SrPdTe [I41md]
functional: r2SCAN+rVV10
remark: doubtful: the gap is so narrow that the bands may be inverted
average electron effective mass: 0.82 m_e

TlGaSe2 [I4/mcm], (100) surface, 4.0 Å film
functional: DFT-r2SCAN
surface energy per unit area: 0.25 J/m²